According to r²SCANh, Mg7OsBe8Si16P32 (P1) has a ΔE_f of -0.41 eV/atom.

At the r²SCAN+rVV10 level, tetragonal VCuAl₂ (P4/mmm, tetragonal) shows a ΔE_f of -0.30 eV/atom.

At the r2SCAN level, hexagonal RbAg₃Cd₂ (P6/mmm, hexagonal) shows a ΔE_f of -0.02 eV/atom.

According to r²SCANh, monoclinic Ti₁₂Sn₃GeO₃₂ (C2, monoclinic) has a ΔE_f of -2.96 eV/atom.

At the r2SCAN level, tetragonal Ti₅Te₄ (I4/m, tetragonal) shows a ΔE_f of -0.79 eV/atom.

At the r²SCAN+rVV10 level, BiAsTe3 (P21/m) shows a ΔE_f of -0.08 eV/atom.

According to r²SCAN+rVV10, orthorhombic ordered ScSe₀.₂₅S₀.₇₅ (Cmmm, orthorhombic) has a ΔE_f of -2.08 eV/atom.

According to r2SCAN, rhombohedral Mn₂Fe₃Al₄ (R-3, rhombohedral) (no spin) has a ΔE_f of 0.06 eV/atom.

According to r2SCAN, trigonal YIr₂O₆ (P-31m, trigonal) has a ΔE_f of -1.66 eV/atom.

According to r2SCAN, BeIn2SiN4 (I-42m) has a ΔE_f of -0.55 eV/atom.

According to r2SCAN, rhombohedral CuPO₃ (R-3, rhombohedral) has a ΔE_f of -1.70 eV/atom.

At the B3LYP level, rhombohedral Zn₈In₇BP₈S₈ (R3m, rhombohedral) (no spin) shows a ΔE_f of -0.60 eV/atom.

At the HSE06 level, triclinic LuWO₄ (P-1, triclinic) shows a ΔE_f of -2.70 eV/atom.

According to HSEsol, monoclinic Sr₁₆V₇MoO₃₂ (C2/m, monoclinic) has a ΔE_f of -2.95 eV/atom.

According to r2SCAN, B2 YRh has a ΔE_f of -0.87 eV/atom. Measurements on YRh (Pm-3m) find a formation enthalpy of -152 kJ/mol, or -0.789 eV/atom (298 K, high temperature calorimetry).

According to r²SCAN+U, monoclinic Y₂W₂O₇ (C2/m, monoclinic) has a ΔE_f of -2.94 eV/atom.

At the r2SCAN level, tetragonal KInTe₂ (I4/mcm, tetragonal) shows a ΔE_f of -0.90 eV/atom.

At the r2SCAN level, tetragonal Ca₂Pt₇ZnP₃ (I-4m2, tetragonal) shows a ΔE_f of -0.94 eV/atom.

At the r2SCAN level, monoclinic Sc₁₆Ge₁₅MoO₅₆ (C2/m, monoclinic) shows a ΔE_f of -2.76 eV/atom.

At the r2SCAN level, HfZrRu2H6 (Amm2) shows a ΔE_f of -0.44 eV/atom.

According to HSE06, orthorhombic AgZnInSe₃ (C222₁, orthorhombic) has a ΔE_f of -0.64 eV/atom.

At the r2SCAN level, V5Co (Cmmm) shows a ΔE_f of -0.08 eV/atom.

According to r2SCAN, tetragonal Zr₂Fe (no spin) has a ΔE_f of 0.05 eV/atom.

At the r2SCAN level, triclinic K₂₄Ag₇FeF₄₈ (P-1, triclinic) shows a ΔE_f of -2.42 eV/atom.

At the r²SCAN0 level, Sc8RuSi7O28 (Cm) shows a ΔE_f of -3.35 eV/atom.

According to r2SCAN, triclinic Ga₂₄RuB₇N₃₂ (P1, triclinic) has a ΔE_f of -0.54 eV/atom.

According to r2SCAN, tetragonal CaAc₂S₄ (I-42d, tetragonal) has a ΔE_f of -2.49 eV/atom.

At the HSE06 level, orthorhombic Al₂SnO₄ (Ama2, orthorhombic) shows a ΔE_f of -2.54 eV/atom.

According to r²SCAN+rVV10, α-Na₂CO₃ has a ΔE_f of -1.89 eV/atom. In experiments on Na2CO3 (C2/m), the formation enthalpy is -1131 kJ/mol, or -1.954 eV/atom (298 K).

According to r2SCAN, tetragonal NbPt₈ (I4/mmm, tetragonal) has a ΔE_f of -0.41 eV/atom.

At the r2SCAN level, rhombohedral Tb₂Ta₂C₃ (R-3m, rhombohedral) shows a ΔE_f of -0.58 eV/atom.

At the r2SCAN level, orthorhombic BiMoO₄ (Pnna, orthorhombic) shows a ΔE_f of -1.78 eV/atom.